{"formula": "amorphous InGaZnO4 (cooled at 270 K/ps)", "case": "Ga atom (bonded to 4 O; 3.07 Å from the defect) at an O vacancy holding two H (charge 0; as two H on metals; the missing O was bonded to 1 In, 1 Ga and 2 Zn; nearest metals Ga at 1.8 Å, Zn at 2.0 Å, In at 2.2 Å, Zn at 2.3 Å and In at 3.6 Å)", "xc": "r2SCAN", "remark": "not checked against measurements; a learned potential made the glass; with the core hole its sign may differ", "Ga 1s XPS binding energy shift (initial-state approximation) referenced to the mean of all Ga sites in the defect-free film [eV]": 0.11, "ΔEB(Ga 1s, initial state) with respect to the same site in the defect-free cell [eV]": 0.08}